* transition state of the gas-phase abstraction Ru(cymene)(tmm) + OH → Ru(cyclo[C(C(CH3)2)CHCHC(CH3)CHCH])(tmm) + H2O, doublet path; cymene: p-cymene, tmm: trimethylenemethane: ωB97X-D3(BJ) length of the breaking C–H bond 1.39 Å, C-H Mayer bond order (breaking bond) 0.46, bond-forming O···H distance 1.26 Å, Mayer bond index for the forming O-H bond 0.45